Simulation summary

According to hybrid DFT (HSE06), the (110) facet of ZnPb₃STe₃ (space group Amm2) (10.3 Å thick film) has a valence band maximum below the vacuum level of 5.1 eV.
According to r2SCAN+D3(BJ)-ATM, a sheet of Hf3Zr2Se10 (space group C2/m) (1 layer) has a valence band maximum below the vacuum level of 5.9 eV.
At the HSE12 level, the (100) facet of AlGaBaTe₄ (space group P4/nbm) (4.2 Å thick film) shows a valence band maximum below the vacuum level of 5.9 eV.
According to DFT (r2SCAN), the (001) facet of PbTe₂ (space group Pnnm) (11.8 Å thick film) has a valence band maximum below the vacuum level of 4.5 eV.
According to DFT (r2SCAN), a sheet of TiSnPt2Se8 (space group Cm) (2 layers) has a valence band maximum below the vacuum level of 5.6 eV.
At the DFT (r2SCAN) level, the (112̄0) facet of Al₃B₂As₅ (space group R3m) (3.7 Å thick film) shows a valence band maximum below the vacuum level of 5.6 eV.
According to DFT-LDA, a sheet of InGaS2 (space group Cm) (3 layers) (remark: doubtful) has a valence band maximum below the vacuum level of 5.6 eV.
At the HSE06+D3(BJ) level, a two-dimensional (2D) nanosheet of Mo₅Se₉Te (space group Cm) (thickness of 2 layers) (remark: doubtful) shows a valence band maximum below the vacuum level of 5.7 eV.
At the MGGAC level, the (112̄0) facet of La₂UO₆ (space group P3̄m1) (7.8 Å thick film) shows a valence band maximum below the vacuum level of 5.0 eV.
According to hybrid DFT (HSE06), the (001) surface of Co4InO8 (space group F-43m) (4.1 Å film) (remark: doubtful: differences from other cells or methods may come from unequal k-meshes, smearings or other settings) has a valence band maximum below the vacuum level of 7.3 eV.
At the DFT-LDA level, the (110) facet of CdNaAs (space group F4̄3m) (18.4 Å thick film) shows a valence band maximum below the vacuum level of 3.7 eV.
According to hybrid DFT (HSE06), the (112̄0) facet of AlGaInAs₃ (space group P3m1) (4.1 Å thick film) has a valence band maximum below the vacuum level of 5.8 eV.
According to HLE17, a two-dimensional (2D) nanosheet of Sn₂HfS₂Se₄ (space group C2/m) (1-layer-thick film) has a valence band maximum below the vacuum level of 7.5 eV.
At the WC level, the (100) facet of SnHgTl₂Te₄ (space group I4̄2m) (16.8 Å thick film) shows a valence band maximum below the vacuum level of 5.2 eV.
At the rVV10 level, a two-dimensional (2D) nanosheet of ZnSn₃O₄ (space group Amm2) (1-layer-thick film) (remark: doubtful) shows a valence band maximum below the vacuum level of 5.0 eV.
According to DFT (r2SCAN), the (100) facet of TiGeO₄ (space group I4̄m2) (9.3 Å thick film) has a valence band maximum below the vacuum level of 7.2 eV.
According to HISS+SOC, In substituting for Nb in a sheet of NbOBr2 (1 in 8) has a valence band maximum below the vacuum level of 6.6 eV.
According to HSE06+D3(BJ), a sheet of TiS2 (space group C2/m) (4 layers) (remark: doubtful: this k-mesh is coarse for a metal) has a valence band maximum below the vacuum level of 6.3 eV.
According to DFT (PBEsol), the (010) facet of AgBaF₅ (space group P1̄) (13.5 Å thick film) has a valence band maximum below the vacuum level of 8.3 eV.
According to hybrid DFT (HSE06), the (001) facet of Bi₂RuNaO₆ (space group P2₁/c) (12.0 Å thick film) (remark: not the ground state) has a valence band maximum below the vacuum level of 5.2 eV.
According to HISS, a two-dimensional (2D) nanosheet of strontium diiodide (space group R3̄m) (thickness of 3 layers) has a valence band maximum below the vacuum level of 7.7 eV.
At the DFT (PBEsol) level, the (010) facet of zirconium(IV) oxide (space group C2/m) (11.8 Å thick film) shows a valence band maximum below the vacuum level of 6.5 eV.
At the DFT (r2SCAN) level, the (010) facet of Al₅NP₃As (space group Imm2) (7.5 Å thick film) shows a valence band maximum below the vacuum level of 5.4 eV.
According to TASK, the (112̄0) facet of ZnCdMgSe₃ (space group P3m1) (10.4 Å thick film) has a valence band maximum below the vacuum level of 6.1 eV.
At the HSE12s level, the (010) facet of Ge₃Si (space group Pmm2) (13.0 Å thick hydrogen-passivated film) shows a valence band maximum below the vacuum level of 4.6 eV.
According to DFT-LDA, Se incorporated on the O sublattice (site 1 of 3) in a sheet of arsenic dioxide (sublattice concentration 1/16) (remark: doubtful) has a valence band maximum below the vacuum level of 7.4 eV.
According to vdW-DF3-opt2, the (11-20) surface of ZnAl4As4Se (space group R3m) (8.0 Å film) has a valence band maximum below the vacuum level of 5.6 eV.
According to HISS, the (112̄0) facet of Zn₄BeS₅ (space group R3m) (7.4 Å thick film) has a valence band maximum below the vacuum level of 7.2 eV.
According to vdW-DF3-opt2, the (100) facet of Nb₂SnBaO₈ (space group C2/m) (4.5 Å thick film) has a valence band maximum below the vacuum level of 6.1 eV.
At the optPBE-vdW level, the (112̄0) facet of CuSrSb (space group P6₃/mmc) (4.5 Å thick film) shows a valence band maximum below the vacuum level of 4.0 eV.
At the DFT (r2SCAN) level, the (110) facet of BiNiLa (space group F4̄3m) (7.0 Å thick film) shows a valence band maximum below the vacuum level of 3.5 eV.
According to DFT (PBEsol), the (112̄0) facet of AlIn₃Sb₄ (space group P3m1) (4.5 Å thick film) has a valence band maximum below the vacuum level of 5.1 eV.